crystal; symmetry; system; functional; remark; result
As4GaIn3; Cm, monoclinic; aluminum on the gallium site (site 1 of 2), 1/6 substitution; HSE06; doubtful: it includes the strain energy of another functional's geometry; substitutional energy -0.3 eV
AsGdOZn; P4/nmm, tetragonal; (100)-oriented surface, 7.9 Å thick film; r2SCAN; -; IP 3.8 eV